We ran evGW0@r2SCAN on Ba₂PbSrO₄ (barium lead strontium oxide) (No. 123) and found that its calculated band-gap energy is 2.2 eV.